Computed values

Compound	Symmetry	System	Theory	Volume [Å³ per atom]
monoclinic TiHfGeSi3	C2, No. 5	biaxial ε_∥ = -1.2%, (001) plane	GGA-PBE	15